Calculated properties

We ran GGA-PBE on Ga2AlSb3 [Imm2] (+3.6% biaxial strain in the (001) plane) and found that its atomic volume is 31.3 Å3/atom. We ran revPBE on half-Heusler TiCoSb (-2% isotropic strain within the (111) plane) (remark: doubtful) and found that its mean in-plane normal stress in the tension-positive convention is -4.997 GPa.